amorphous InGaZnO4 with 6.9 OH per nm², band of the O-H stretch of hydrogen-bonded OH bonded to Sn (one mode per cell) at the reacting site after the step O-SnMe3* + H2O → O-SnMe2(OH)* + CH4 (earlier: SnMe4 binds at O-H and loses Me as CH4), 1.2 nm² cell
functional: GGA-PBEsol
remark: one small patch, and a learned potential made the glass; another conformer than in r2SCAN+rVV10; the product may have lower forms
mean length of the stretching bonds: 1.006 Å

cyclo[C(CHCH2)CCHCHCH]* ⟶ cyclo[C(CHCH2)CCCHCH]* + H* on NiAl(100) with Al termination
functional: rev-vdW-DF2
remark: this method missed its lab check
activation barrier from the adsorbed reactant: 1.28 eV

amorphous Ga-Zn oxide (Ga:Zn = 1:5), Zn atom (bonded to 5 O; 3.40 Å from the defect) at interstitial H (charge -1; as a hydroxyl; nearest metals Zn at 2.5 Å, Zn at 2.6 Å, Zn at 2.7 Å, Zn at 2.8 Å and Zn at 2.9 Å)
functional: LAK on r²SCAN geometries
remark: such values missed their lab check; a learned potential made the glass; metals trap two of the electrons, and in HSE06 such forms are almost never as stable as charge +1; includes a lasting rearrangement of the glass; the sign means little, as η is near 1
quadrupole coupling C_Q of ⁶⁷Zn: -19.8 MHz

Si-Si cleavage reaction between F⁻(aq) and the SiH2(SiH3)-SiH3 cluster model of silicon, no additional explicit waters, 1 M etchant, associative pathway
functional: PBE0-D3(BJ)/SMD//B3LYP-D4
remark: this method missed its lab check; no saddle was found, so a constrained structure stands in for it; with so few waters the separated reactants lie too high, so the etchant seems too reactive
Gibbs energy of the first transition state relative to the separated reactants (Si-F forms, 25 °C): 7.9 kJ/mol
Gibbs energy of the second transition state relative to the separated reactants (Si-Si breaks, 25 °C): 37.3 kJ/mol

the reaction HCOOH* → CHOH* + O* on Mo(321) precovered with 7.2 Cl per nm², 1.11 nm² cell
functional: RPBE//rev-vdW-DF2
remark: not checked against measurements; the layer rearranges into a higher form than its reference, and a lower one may exist
reaction energy (each species adsorbed separately): -1.04 eV

structurally amorphous Ru36Mo24N40, formed by rapid cooling of the melt
functional: r²SCAN on PBEsol geometries
remark: some light atoms bonded to each other; not fully relaxed; a learned potential made the glass
rough share of the projected density of states at the Fermi level (on Ru): 61 %
rough share of the projected density of states at the Fermi level (on Mo): 32 %
rough share of the projected density of states at the Fermi level (on N): 7 %

Ta (110) surface, no adsorbates, etch step SF6(g) → F (on 2 Ta) + 4 F (each on 3 Ta) + SF (on 4 Ta) (SF6 breaking its S-F bond), 1.23 nm² supercell
functional: rev-vdW-DF2//r²SCAN+rVV10
remark: not checked against measurements
adsorption energy before reaction (negative if bound): -0.18 eV
reaction energy (from the separated reactants to the product): -15.22 eV

amorphous Ga-Zn oxide (Ga:Zn = 5:1), Ga atom (bonded to 4 O; to 5 O without the defect; 2.08 Å from the defect) at an O vacancy (charge +2; the missing O was bonded to 2 Ga and 1 Zn; nearest metals Ga at 2.0 Å, Ga at 2.1 Å, Zn at 2.5 Å, Ga at 3.6 Å and Zn at 3.7 Å)
functional: LAK on r²SCAN geometries
remark: such values missed their lab check; a learned potential made the glass; the sign means little, as η is near 1
quadrupole coupling C_Q of ⁷¹Ga: -14.3 MHz

shorted MIM capacitor with a wurtzite AlN(0001) dielectric and Pt(111) electrodes, 8 cation planes thick, fcc Pt strained to fit the film, abrupt single-domain model, with 1 N removed and 1 O added for each outermost cation at its top interface, polarized toward the top interface
functional: r²SCAN+rVV10
remark: not checked against measurements; an electrode reconstructed
out-of-plane polarization in the film's middle as a share of the bulk's: 94 %

wurtzite ZnO (P63mc), As on O's site, net spin 1 μB at charge +4 and 0 μB at charge +3
functional: DD-r²SCAN
remark: it has rearranged away from the named sites; one charge is never the lowest (negative U); the same atoms are lower as another defect; an unsure charge correction; such values missed their lab check
emission width at 0 K (electron capture at charge +4): 0.42 eV

non-crystalline In–Ga–Zn oxide with [In]:[Ga]:[Zn] = 1:1:2, O atom (bonded to 2 In and 1 Zn; 3.42 Å from the defect) at an O vacancy holding one H (charge +1; as H on metal; the missing O was bonded to 2 In and 2 Zn; nearest metals Zn at 1.7 Å, In at 2.2 Å, In at 2.5 Å, Zn at 2.7 Å and Ga at 3.2 Å)
functional: LAK on r²SCAN geometries
remark: such values missed their lab check; a learned potential made the glass
quadrupole coupling C_Q of ¹⁷O: 3.40 MHz

amorphous ternary oxide containing indium and zinc in a mole ratio of 1 to 5, Zn atom (bonded to 4 O; 3.19 Å from the defect) at an O vacancy holding one H (charge +1; as H on metal; the missing O was bonded to 1 In and 3 Zn; nearest metals Zn at 2.0 Å, Zn at 2.2 Å, In at 2.6 Å, Zn at 2.7 Å and Zn at 3.2 Å)
functional: HSE06 on r²SCAN geometries
remark: such values missed their lab check; a learned potential made the glass
quadrupole coupling C_Q of ⁶⁷Zn: 34.3 MHz

O at the Σ13(510)[001] symmetric tilt GB in bcc W, interstitial solute, areal density 1.3 nm⁻²
functional: PBEsol + Landauer transport
remark: the same calculation in r2SCAN missed its lab check on pure metals' clean boundaries; may not be converged
specific resistance added to the clean boundary's: 0.197 fΩ m²
specific resistance: 0.952 fΩ m²
mean electron reflection probability: 47.8 %
Landauer conductance per area: 0.5021 ×10¹⁵ S/m²

TaSi2 (P6222), K on Ta's site
functional: r²SCAN
remark: not checked against measurements
solution energy (against bulk K and bulk Ta): 7.17 eV

gas-phase dissociative electron attachment e⁻ + Mg(SiMe3)Cl → Mg(SiMe3) + Cl⁻
functional: PBE0-D3(BJ)//ωB97X-D3(BJ)
remark: not checked against measurements
thermochemical threshold energy at 0 K: 1.23 eV

amorphous In-Ga-Zn oxide (In:Ga:Zn = 3:1:2), In atom (bonded to 6 O; 2.75 Å from the defect) at an O vacancy holding two H (charge +2; as one H on metal and a hydroxyl; the missing O was bonded to 1 In and 2 Zn; nearest metals Zn at 1.9 Å, Zn at 2.0 Å, In at 2.1 Å, In at 3.3 Å and Ga at 3.4 Å)
functional: HSE06 on r²SCAN geometries
remark: such values missed their lab check, which had only other elements; a learned potential made the glass
quadrupole coupling C_Q of ¹¹⁵In: 387 MHz